DFT (r2SCAN) gives Sc5CP2 (Pbam) an ε_1 at 633 nm of 2.8 and an imaginary dielectric function ε_2(633 nm) of 8.9.
DFT (r2SCAN) gives VMo4Si3 (I4/mcm) an ε_1 at 633 nm of 0.63 and an imaginary dielectric function ε_2(633 nm) of 25.
r2SCAN+rVV10 predicts that Sr2PtGa (R3m) has an ε_1 at 633 nm of -6.6 and an imaginary dielectric function ε_2(633 nm) of 7.5.
DFT (r2SCAN) predicts that Au4InSb (Cm) has an ε_1 at 633 nm of -14 and an imaginary dielectric function ε_2(633 nm) of 21.
DFT (r2SCAN) predicts that SrCaPd5As2 (P4/mmm) has an ε_1 at 633 nm of -1.0 and an imaginary dielectric function ε_2(633 nm) of 12.
DFT (r2SCAN) predicts that La2Pd4AuZn3 (P-4m2) has an ε_1 at 633 nm of -7.0 and an imaginary dielectric function ε_2(633 nm) of 12.
DFT (r2SCAN) gives Ti4NiZn5 (P4/mmm) an ε_1 at 633 nm of -0.77 and an imaginary dielectric function ε_2(633 nm) of 17.
DFT (r2SCAN) predicts that CuAl2-type Zr2Ni has an ε_1 at 633 nm of -10 and an imaginary dielectric function ε_2(633 nm) of 22.
DFT (r2SCAN) predicts that V2RuGa (Immm) has an ε_1 at 633 nm of 7.7 and an imaginary dielectric function ε_2(633 nm) of 28.
DFT (r2SCAN) gives Zr3SnS (Pnma) an ε_1 at 633 nm of -0.38 and an imaginary dielectric function ε_2(633 nm) of 20.
DFT (r2SCAN) predicts that Pt2Bi (C2/m) has an ε_1 at 633 nm of -8.5 and an imaginary dielectric function ε_2(633 nm) of 24.
DFT (r2SCAN) predicts that SrLaAu2Ge2 (Imm2) has an ε_1 at 633 nm of -4.6 and an imaginary dielectric function ε_2(633 nm) of 11.
DFT (r2SCAN) gives MnNi2AuN (P4/mmm) an ε_1 at 633 nm of 4.4 and an imaginary dielectric function ε_2(633 nm) of 18.
DFT (r2SCAN) gives Pd2AgGe4 (R-3m) an ε_1 at 633 nm of -10 and an imaginary dielectric function ε_2(633 nm) of 18.
DFT (r2SCAN) predicts that BaRu2C2 (Fddd) has an ε_1 at 633 nm of 12 and an imaginary dielectric function ε_2(633 nm) of 16.
r2SCAN+rVV10 gives Ca2AuSb (Amm2) an ε_1 at 633 nm of 12 and an imaginary dielectric function ε_2(633 nm) of 14.
DFT (r2SCAN) predicts that Ca2AuIn7 (P-4m2) has an ε_1 at 633 nm of -4.9 and an imaginary dielectric function ε_2(633 nm) of 31.
DFT (r2SCAN) gives TmPdAl (Pnma) an ε_1 at 633 nm of -4.0 and an imaginary dielectric function ε_2(633 nm) of 18.
DFT (r2SCAN) predicts that HfTiSi2As2 (P4mm) has an ε_1 at 633 nm of 11 and an imaginary dielectric function ε_2(633 nm) of 16.
DFT (r2SCAN) predicts that Ru5GeSi4 (P4/mmm) has an ε_1 at 633 nm of 6.3 and an imaginary dielectric function ε_2(633 nm) of 12.
DFT (r2SCAN) gives La12Ni6Ag (Im-3) an ε_1 at 633 nm of -8.1 and an imaginary dielectric function ε_2(633 nm) of 17.
DFT (r2SCAN) gives AcPdSbH (P3m1) an ε_1 at 633 nm of 1.9 and an imaginary dielectric function ε_2(633 nm) of 3.2.
DFT (r2SCAN) predicts that Y2Pd6Sn (P-3m1) has an ε_1 at 633 nm of 0.80 and an imaginary dielectric function ε_2(633 nm) of 21.
DFT (r2SCAN) gives NiPd2Ge4 (R-3m) an ε_1 at 633 nm of -5.5 and an imaginary dielectric function ε_2(633 nm) of 20.